Simulation summary

compound & space group & case & functional & remark & result \\
\hline
orthorhombic GaAl$_{3}$Pt$_{2}$Rh$_{4}$Ir$_{2}$Mn$_{4}$ & Fmm2 & - & N12 & - & density of states within about 0.4 eV of the Fermi level 0.389 states/eV per atom; spin polarisation near the Fermi level 30.76 %; largest spin moment on one atom 3.510 μB \\
orthorhombic PbHgSr & Cmc2$_{1}$ & substitutional Ta on the Sr site (TaSr), 1 in 8 & hybrid DFT (HSE06) & - & density of states within about 0.4 eV of the Fermi level 0.309 states/eV per atom \\
trigonal Ag$_{2}$AuMg$_{3}$ & P-3m1 & neutral Ag-on-Au antisite defect (AgAu), 36-atom cell & MS-B86bl & doubtful & density of states within about 0.4 eV of the Fermi level 0.262 states/eV per atom \\
La2YPt4Ga3 & C222 & neutral Pt vacancy (site 3 of 3), 30-atom cell & hybrid DFT (HSE06) & - & density of states within about 0.4 eV of the Fermi level 0.532 states/eV per atom \\